an O vacancy with 2 F atoms added near the interface between amorphous Al₂O₃ and β-Ga₂O₃(2̄01) (site 1.1 Å deep in the β-Ga₂O₃ layer from interface 1) was studied in TASK (remark: one site in one model; includes a wider rearrangement of the stack; involves a charge at which the stack's own anions bond to each other; the same calculation in HSE06 missed its lab check), where its charge transition level (CTL) +2/0 with the β-Ga₂O₃ VBM set to zero equals 1.23 eV.